{"compound": "wurtzite AlN", "space_group": "P63mc", "system": "Y on Al's site next to a vacancy of N, in its lowest form at each charge", "method": "hybrid DFT (HSE06)", "remark": "the spin is unsure; not checked against measurements", "ε(0/-1) − E_VBM at ΔV/V = -1.5% (hydrostatic) [eV]": 4.404, "ε(0/-1) − E_VBM at ΔV/V = +1.5% (hydrostatic) [eV]": 4.334, "thermodynamic transition level ε(0/-1) relative to the valence band maximum under -2% biaxial strain in the (001) plane [eV]": 4.701, "thermodynamic transition level ε(0/-1) relative to the valence band maximum under +2% biaxial strain in the (001) plane [eV]": 4.036, "(0/-1) charge transition level above the VBM at -1% strain under uniaxial stress along [100], most favorable defect orientation [eV]": 4.470, "(0/-1) charge transition level above the VBM at +1% strain under uniaxial stress along [100], most favorable defect orientation [eV]": 4.304}
{"compound": "B1 MgO", "system": "Ga(Mg)–Va(O) center, most favourable atomic arrangement for each defect charge", "method": "hybrid DFT (HSE06)", "remark": "the supercell may bias an open shell's anisotropy; not checked against measurements", "ε(0/-1) − E_VBM at ΔV/V = -1.5% (hydrostatic) [eV]": 5.976, "ε(0/-1) − E_VBM at ΔV/V = +1.5% (hydrostatic) [eV]": 5.744, "ε(0/-1) − E_VBM at -2% (001) biaxial strain, lowest-energy orientation [eV]": 6.030, "ε(0/-1) − E_VBM at +2% (001) biaxial strain, lowest-energy orientation [eV]": 5.643, "(0/-1) charge transition level above the VBM at -1% strain under uniaxial stress along [110], most favorable defect orientation [eV]": 5.878, "(0/-1) charge transition level above the VBM at +1% strain under uniaxial stress along [110], most favorable defect orientation [eV]": 5.765}
{"compound": "sapphire (Al2O3)", "system": "Hf(Al)–Hf(Al) center, most favourable atomic arrangement for each defect charge", "method": "hybrid DFT (HSE06)", "remark": "the spin is unsure; the supercell may bias an open shell's anisotropy; not checked against measurements", "ε(0/-1) − E_VBM at ΔV/V = -1.5% (hydrostatic) [eV]": 7.078, "ε(0/-1) − E_VBM at ΔV/V = +1.5% (hydrostatic) [eV]": 6.977, "thermodynamic transition level ε(0/-1) relative to the valence band maximum under -2% biaxial strain in the (001) plane [eV]": 7.071, "thermodynamic transition level ε(0/-1) relative to the valence band maximum under +2% biaxial strain in the (001) plane [eV]": 6.757, "(0/-1) charge transition level above the VBM at -1% strain under uniaxial stress along [100], most favorable defect orientation [eV]": 7.040, "(0/-1) charge transition level above the VBM at +1% strain under uniaxial stress along [100], most favorable defect orientation [eV]": 6.984}
{"compound": "rutile SnO2", "space_group": "P42/mnm", "system": "Ni on Sn's site, in its lowest form at each charge", "method": "hybrid DFT (HSE06)", "remark": "the spin is unsure; the supercell may bias an open shell's anisotropy; not checked against measurements", "ε(0/-1) − E_VBM at ΔV/V = -1.5% (hydrostatic) [eV]": 1.451, "ε(0/-1) − E_VBM at ΔV/V = +1.5% (hydrostatic) [eV]": 1.214, "thermodynamic transition level ε(0/-1) relative to the valence band maximum under -2% biaxial strain in the (001) plane [eV]": 1.512, "thermodynamic transition level ε(0/-1) relative to the valence band maximum under +2% biaxial strain in the (001) plane [eV]": 1.166, "thermodynamic transition level ε(0/-1) relative to the valence band maximum, uniaxial stress along [100] giving -1% strain [eV]": 1.350, "thermodynamic transition level ε(0/-1) relative to the valence band maximum, uniaxial stress along [100] giving +1% strain [eV]": 1.314}